Formula & Space group & Theory & g(EF) [per eV per atom] \\
\hline
La8CuIn2 & C2/m, No. 12 & DFT (r2SCAN) & 0.79 \\